Calculated properties

orthorhombic strontium bismuth tantalate [Cmc2<sub>1</sub>], Ir substitutional on Bi | r2SCAN | dNN(Ir–O) at q = 0 1.95 Å | off-center displacement of Ir (charge state 0) 0.47 Å | dNN(Ir–O) at q = -1 1.98 Å | off-center displacement of Ir (charge state -1) 0.92 Å | dNN(Ir–O) at q = -2 2.05 Å | off-center displacement of Ir (charge state -2) 1.09 Å
O3 W1 [P2_1/c], point defect Ir(W) | DD-RSH-CAM | dNN(Ir–O) at q = +2 1.75 Å | off-center displacement of Ir (charge state +2) 0.22 Å | dNN(Ir–O) at q = +1 1.75 Å | off-center displacement of Ir (charge state +1) 0.21 Å | dNN(Ir–O) at q = 0 1.77 Å | off-center displacement of Ir (charge state 0) 0.20 Å
tetragonal PbTiO3, point defect Ir(Ti) | DD-RSH-CAM | dNN(Ir–O) at q = +2 1.76 Å | off-center displacement of Ir (charge state +2) 0.39 Å | dNN(Ir–O) at q = +1 1.75 Å | off-center displacement of Ir (charge state +1) 0.38 Å | dNN(Ir–O) at q = 0 1.86 Å | off-center displacement of Ir (charge state 0) 0.35 Å
monoclinic HfO2 [P2_1/c], point defect Ir(Hf) | DD-RSH-CAM | dNN(Ir–O) at q = -5 1.92 Å | off-center displacement of Ir (charge state -5) 1.42 Å
MgAl2O4 spinel [Fd-3m], Ir on Al's site | DD-RSH-CAM (remark: this charge state isn't settled) | dNN(Ir–O) at q = +4 1.89 Å | off-center displacement of Ir (charge state +4) 0.00 Å | dNN(Ir–O) at q = +3 1.89 Å | off-center displacement of Ir (charge state +3) 0.00 Å | dNN(Ir–O) at q = +2 1.89 Å | off-center displacement of Ir (charge state +2) 0.00 Å